HSE predicts that a phosphorus substitutional on silicon in beta-silicon nitride (lowest-energy configuration for each charge state) (remark: not checked against measurements) has a transition level above the valence band top at a hydrostatic volume change of -1.5% (+1/-1) of 4.077 eV, a transition level above the valence band top at a hydrostatic volume change of +1.5% (+1/-1) of 3.955 eV, a transition level above the valence band top at -2% biaxial strain in the (001) plane (+1/-1) of 4.212 eV, a transition level above the valence band top at +2% biaxial strain in the (001) plane (+1/-1) of 3.772 eV, a transition level above the valence band top at -1% strain under uniaxial stress along [100] in the most favourable orientation (+1/-1) of 4.026 eV and a transition level above the valence band top at +1% strain under uniaxial stress along [100] in the most favourable orientation (+1/-1) of 3.979 eV.
HSE06 ΔSCF on r²SCAN+rVV10 geometries predicts that an Al atom (bonded to 3 Cl, and to O of the surface) of intact adsorbed AlCl3 on (101) face of alpha-cristobalite SiO2 carrying 4.9 hydroxyls per square nanometre as single silanols (coverage = 0.61/nm2) (remark: not checked against measurements) has a core-level Al 2p3/2 binding-energy shift (relative to Al bonded to 3 Cl in gaseous AlCl3) of -1.61 eV.